Simulation summary

tetragonal BaPdAuGaSn [P4/nmm] by r2SCAN meta-GGA → reflectance at 450 nm 51 %, reflectance at 550 nm 61 %, reflectance at 633 nm 64 %, reflectance at 650 nm 65 %
rhombohedral CaPd2Sb [R-3m] by r2SCAN meta-GGA → reflectance at 450 nm 27 %, reflectance at 550 nm 47 %, reflectance at 633 nm 59 %, reflectance at 650 nm 61 %
orthorhombic Sc6Pd5Cu [Immm] by r2SCAN meta-GGA → reflectance at 450 nm 23 %, reflectance at 550 nm 40 %, reflectance at 633 nm 59 %, reflectance at 650 nm 61 %
cubic Ta2MnRu [Fm-3m] by r2SCAN meta-GGA → reflectance at 450 nm 58 %, reflectance at 550 nm 57 %, reflectance at 633 nm 55 %, reflectance at 650 nm 54 %
MgNbRuIr [F-43m] by r2SCAN meta-GGA → reflectance at 450 nm 59 %, reflectance at 550 nm 51 %, reflectance at 633 nm 56 %, reflectance at 650 nm 56 %
tetragonal CaLaNiO4 [I4mm] by r2SCAN+U → reflectance at 450 nm 11 %, reflectance at 550 nm 10 %, reflectance at 633 nm 12 %, reflectance at 650 nm 13 %
tetragonal HfTaFe [I4mm] by r2SCAN meta-GGA → reflectance at 450 nm 53 %, reflectance at 550 nm 55 %, reflectance at 633 nm 60 %, reflectance at 650 nm 60 %
W2MnFe3 [P63/mmc] by r2SCAN meta-GGA → reflectance at 450 nm 57 %, reflectance at 550 nm 59 %, reflectance at 633 nm 64 %, reflectance at 650 nm 64 %
NbPt6Al [P4/mmm] by r2SCAN meta-GGA → reflectance at 450 nm 63 %, reflectance at 550 nm 59 %, reflectance at 633 nm 57 %, reflectance at 650 nm 57 %
orthorhombic Mg5InGa2 [Imm2] by r2SCAN meta-GGA → reflectance at 450 nm 81 %, reflectance at 550 nm 81 %, reflectance at 633 nm 79 %, reflectance at 650 nm 79 %
tetragonal La2YNi2B2N3 [I4/mmm] by r2SCAN meta-GGA → reflectance at 450 nm 33 %, reflectance at 550 nm 31 %, reflectance at 633 nm 32 %, reflectance at 650 nm 32 %
La6As5Se [C2/m] by r2SCAN+rVV10 → reflectance at 450 nm 30 %, reflectance at 550 nm 31 %, reflectance at 633 nm 33 %, reflectance at 650 nm 33 %
cubic MgTiNiCu [F-43m] by r2SCAN meta-GGA → reflectance at 450 nm 42 %, reflectance at 550 nm 57 %, reflectance at 633 nm 51 %, reflectance at 650 nm 50 %
HfZr5C5 [C2/m] by r2SCAN meta-GGA → reflectance at 450 nm 40 %, reflectance at 550 nm 44 %, reflectance at 633 nm 51 %, reflectance at 650 nm 51 %
Y2Ni4Ge3P [P4mm] by r2SCAN meta-GGA → reflectance at 450 nm 40 %, reflectance at 550 nm 41 %, reflectance at 633 nm 43 %, reflectance at 650 nm 43 %
orthorhombic MnP [Pnma] by r2SCAN meta-GGA → reflectance at 450 nm 45 %, reflectance at 550 nm 49 %, reflectance at 633 nm 50 %, reflectance at 650 nm 49 %
tetragonal CaZnAl3 [I-4m2] by r2SCAN meta-GGA → reflectance at 450 nm 67 %, reflectance at 550 nm 57 %, reflectance at 633 nm 58 %, reflectance at 650 nm 57 %
tetragonal TiRh5Ga2 [I4/mmm] by r2SCAN meta-GGA → reflectance at 450 nm 67 %, reflectance at 550 nm 63 %, reflectance at 633 nm 62 %, reflectance at 650 nm 63 %
rhombohedral La3Pd2Al7 [R-3m] by r2SCAN meta-GGA → reflectance at 450 nm 61 %, reflectance at 550 nm 58 %, reflectance at 633 nm 59 %, reflectance at 650 nm 58 %
monoclinic La8GaAl2 [C2/m] by r2SCAN meta-GGA → reflectance at 450 nm 66 %, reflectance at 550 nm 64 %, reflectance at 633 nm 64 %, reflectance at 650 nm 64 %
ZrRhGa [Pnma] by r2SCAN meta-GGA → reflectance at 450 nm 49 %, reflectance at 550 nm 50 %, reflectance at 633 nm 53 %, reflectance at 650 nm 53 %
orthorhombic La2ZnIn3 [Pmm2] by r2SCAN meta-GGA → reflectance at 450 nm 47 %, reflectance at 550 nm 49 %, reflectance at 633 nm 56 %, reflectance at 650 nm 57 %
monoclinic ordered Ba0.5Sr0.5Bi2 [Pm] by r2SCAN+rVV10 → reflectance at 450 nm 54 %, reflectance at 550 nm 52 %, reflectance at 633 nm 53 %, reflectance at 650 nm 53 %
orthorhombic Sr3Mg5Zn6 [Immm] by r2SCAN meta-GGA → reflectance at 450 nm 61 %, reflectance at 550 nm 65 %, reflectance at 633 nm 66 %, reflectance at 650 nm 67 %